Calculated properties

When CaCrO4 [Cmcm] is calculated with r²SCAN, the m*_DOS (electrons) is 1.6 mₑ, the electron effective density of states (Nc) at 300 K is 5e+19 cm⁻³, the E_CB2 − E_CB1 is 0.15 eV, the effective mass of a hole (m*_h) is 3.5 mₑ, the hole density-of-states effective mass is 4.3 mₑ and the hole effective density of states (Nv) at 300 K is 2.2e+20 cm⁻³.

We ran r2SCAN+rVV10 on Cd2AsCl2 [P21/c] and found that its m*_DOS (electrons) is 0.77 mₑ, its electron effective density of states (Nc) at 300 K is 1.7e+19 cm⁻³, its E_CB2 − E_CB1 is 0.00 eV, its effective mass of a hole (m*_h) is 0.52 mₑ, its hole density-of-states effective mass is 1.1 mₑ and its hole effective density of states (Nv) at 300 K is 3e+19 cm⁻³.

When half-Heusler HfNiSn [F-43m] is calculated with r²SCAN, the m*_DOS (electrons) is 1.6 mₑ, the electron effective density of states (Nc) at 300 K is 5.2e+19 cm⁻³, the E_CB2 − E_CB1 is 1.76 eV, the effective mass of a hole (m*_h) is 0.73 mₑ, the hole density-of-states effective mass is 2.9 mₑ and the hole effective density of states (Nv) at 300 K is 1.2e+20 cm⁻³.

When Cs2SrZnCl6 [Fm-3m] is calculated with r2SCAN+rVV10, the m*_DOS (electrons) is 0.43 mₑ, the electron effective density of states (Nc) at 300 K is 7.2e+18 cm⁻³, the E_CB2 − E_CB1 is 1.51 eV, the effective mass of a hole (m*_h) is 2.5 mₑ, the hole density-of-states effective mass is 9.0 mₑ and the hole effective density of states (Nv) at 300 K is 6.8e+20 cm⁻³.

We ran r2SCAN+rVV10 on CaY2Te4 [Imma] and found that its m*_DOS (electrons) is 0.50 mₑ, its electron effective density of states (Nc) at 300 K is 8.9e+18 cm⁻³, its E_CB2 − E_CB1 is 0.06 eV, its effective mass of a hole (m*_h) is 0.61 mₑ, its hole density-of-states effective mass is 0.68 mₑ and its hole effective density of states (Nv) at 300 K is 1.4e+19 cm⁻³.

When Na2ZrGeSe4 [P2/m] is calculated with r²SCAN, the m*_DOS (electrons) is 1.2 mₑ, the electron effective density of states (Nc) at 300 K is 3.5e+19 cm⁻³, the E_CB2 − E_CB1 is 1.10 eV, the effective mass of a hole (m*_h) is 0.55 mₑ, the hole density-of-states effective mass is 1.1 mₑ and the hole effective density of states (Nv) at 300 K is 3e+19 cm⁻³.

When weberite-type Gd3NbO7 [Cmcm] is calculated with r²SCAN, the m*_DOS (electrons) is 3.8 mₑ, the electron effective density of states (Nc) at 300 K is 1.9e+20 cm⁻³, the spacing of the two lowest conduction bands in the spin channel of the CBM is 0.00 eV, the effective mass of a hole (m*_h) is 2.1 mₑ, the hole density-of-states effective mass is 2.4 mₑ and the hole effective density of states (Nv) at 300 K is 9.1e+19 cm⁻³.

When SrAg2SiSeS3 [P1] is calculated with r²SCAN, the m*_DOS (electrons) is 0.29 mₑ, the electron effective density of states (Nc) at 300 K is 3.9e+18 cm⁻³, the E_CB2 − E_CB1 is 1.40 eV, the effective mass of a hole (m*_h) is 0.43 mₑ, the hole density-of-states effective mass is 0.44 mₑ and the hole effective density of states (Nv) at 300 K is 7.4e+18 cm⁻³.

We ran r2SCAN+U+rVV10 on KNiScCl6 [P312] and found that its m*_DOS (electrons) is 8.9 mₑ, its electron effective density of states (Nc) at 300 K is 6.7e+20 cm⁻³, its spacing of the two lowest conduction bands in the spin channel of the CBM is 0.00 eV, its energy separation to the opposite-spin conduction band minimum is 0.62 eV, its effective mass of a hole (m*_h) is 6.8 mₑ and its hole density-of-states effective mass is 7.1 mₑ.

When matlockite-type strontium fluoroiodide is calculated with r2SCAN+rVV10, the m*_DOS (electrons) is 0.80 mₑ, the electron effective density of states (Nc) at 300 K is 1.8e+19 cm⁻³, the E_CB2 − E_CB1 is 0.00 eV, the effective mass of a hole (m*_h) is 1.4 mₑ, the hole density-of-states effective mass is 5.7 mₑ and the hole effective density of states (Nv) at 300 K is 3.4e+20 cm⁻³.

When rubidium zinc phosphate [P21] is calculated with r²SCAN, the m*_DOS (electrons) is 0.48 mₑ, the electron effective density of states (Nc) at 300 K is 8.4e+18 cm⁻³, the E_CB2 − E_CB1 is 1.70 eV, the effective mass of a hole (m*_h) is 4.7 mₑ, the hole density-of-states effective mass is 7.4 mₑ and the hole effective density of states (Nv) at 300 K is 5.1e+20 cm⁻³.

We ran r²SCAN on BiCuMo2O8 [P1] and found that its m*_DOS (electrons) is 2.6 mₑ, its electron effective density of states (Nc) at 300 K is 1e+20 cm⁻³, its E_CB2 − E_CB1 is 0.35 eV, its effective mass of a hole (m*_h) is 4.9 mₑ, its hole density-of-states effective mass is 7.6 mₑ and its hole effective density of states (Nv) at 300 K is 5.3e+20 cm⁻³.